Simulation summary

WTaSi2C4 (space group P3m1) by GGA-PBEsol → compression modulus 226 GPa
Ba4Ge3O10 (space group I4/mmm), -0.75% uniaxial strain along [110] by GGA-PBEsol (remark: without LO-TO splitting) → highest-frequency Γ mode without LO–TO splitting 586 1/cm